compound  symmetry  case  functional  remark  overall energy of reaction per atom etched [eV]
LaF3(s)  P-3c1  etch reaction LaF3(s) + 3 H2(g) → LaH3(g) + 3 HF(g)  ωB97M-V//r2SCAN+rVV10  only r2SCAN+rVV10 has a lab check's verdict  12.09
F-terminated bixbyite In2O3(111) (3.4 F nm⁻²)  -  reaction In* + 3 F* + 2 HI(g) → In vacancy + InFI2(g) + 2 HF(g) at a top In atom (originally bonded to 3 O and 3 F), 1.78 nm² cell  r2SCAN+rVV10  this method missed its lab check on which materials etch  4.64
bulk ZrF4  C2/c  etch reaction ZrF4(s) + 2 H2(g) → ZrH2F2(g) + 2 HF(g)  rev-vdW-DF2//r2SCAN+rVV10  only r2SCAN+rVV10 has a lab check's verdict  6.44
F-terminated m-ZrO2(-111) (18.0 F nm⁻²)  -  reaction Zr* + 4 F* + 4 HNMe2(g) → Zr vacancy + Zr(NMe2)4(g) + 4 HF(g) at a top Zr atom (originally bonded to already come out onto the surface, 6.4 Å from its site, and has 6 F), in a rebuilt form of the surface, 1.33 nm² cell  ωB97M-V//r2SCAN+rVV10  r2SCAN+rVV10 missed its lab check on which materials etch; the surface has many rebuilt forms, and lower ones may exist; the surface is metastable, as it has a lower form  7.46
α-AlF3(01-12) with one extra AlF3 formula unit  -  reaction Al* + 3 F* + Al(CH3)3(g) → AlF2(CH3)(g) + AlF(CH3)2(g) at the added Al atom (originally bonded to 5 F), 1.92 nm² cell  r2SCAN+rVV10  this method missed its lab check on which materials etch  3.11
(01-12) InF3  -  reaction In* + 3 F* + 2 HCl(g) → In vacancy + InFCl2(g) + 2 HF(g) at a top In atom (originally bonded to 6 F), 1.17 nm² cell  RPBE//r2SCAN+rVV10  r2SCAN+rVV10 missed its lab check on which materials etch  2.18
fluorinated alpha-Al2O3(0001), 15.3 F/nm²  -  reaction Al* + 3 F* + 2 Si(CH3)3(OCH3)(g) → Al vacancy + AlF(OCH3)2(g) + 2 SiF(CH3)3(g) at a top Al atom (originally bonded to 3 O and 3 F), 1.37 nm² cell  r2SCAN+rVV10  this method missed its lab check on which materials etch  4.77
(010) YF3  -  reaction Y* + 3 F* + 3 SiCl4(g) → Y vacancy + YCl3(g) + 3 SiFCl3(g) at a top Y atom (originally bonded to 8 F), 1.66 nm² cell  HSE06-D3(BJ)//r2SCAN+rVV10  r2SCAN+rVV10 missed its lab check on which materials etch  4.61
β-ZrF4(100)  -  reaction Zr* + 4 F* + 2 NH3(g) → Zr vacancy + ZrF2(NH2)2(g) + 2 HF(g) at a top Zr atom (originally bonded to 6 F), 1.54 nm² cell  RPBE//r2SCAN+rVV10  r2SCAN+rVV10 missed its lab check on which materials etch  3.19
amorphous HfF4  -  reaction Hf* + 4 F* + 4 Hacac(g) → Hf vacancy + Hf(acac)4(g) + 4 HF(g) at a top Hf atom (originally bonded to 6 F), 1.39 nm² cell  rev-vdW-DF2//r2SCAN+rVV10  r2SCAN+rVV10 missed its lab check on which materials etch; one site of one small amorphous model  2.58
MgCl2(10-14)  -  reaction Mg* + 2 Cl* + DME(g) → Mg vacancy + MgCl2(DME)(g) (DME = 1,2-dimethoxyethane) at a top Mg atom (originally bonded to 5 Cl), 1.56 nm² cell  RPBE//r2SCAN+rVV10  not checked against measurements  0.76
bare monoclinic HfO2(-111)  -  reaction Hf* + 4 iPrOH(g) → Hf vacancy holding 4 H + Hf(OiPr)4(g) at a top Hf atom (originally bonded to 6 O), 1.31 nm² cell  rev-vdW-DF2//r2SCAN+rVV10  r2SCAN+rVV10 missed its lab check on which materials etch; the last uptake includes an O atom's return to its site  -0.77